Computed values

- bare RuAl(110) surface, surface Al atom (bonded to 6 Ru and 4 Al, and to Cl of the adsorbate; level with the adsorbate-free surface's top heavy atom) beside reacted BCl3 (split into BCl2 (on Ru) and Cl (on Al and Ru)), surface coverage 1.00 nm⁻²: r2SCAN+rVV10 (remark: other products may be lower) shortest Al-Ru bond distance 2.51 Å, maximum bond distance r_max(Al–Ru) 2.65 Å, Al-Al bond length (min) 2.88 Å, largest bonded Al–Al distance 2.99 Å, length of the Al-Cl bond to the adsorbed species 2.44 Å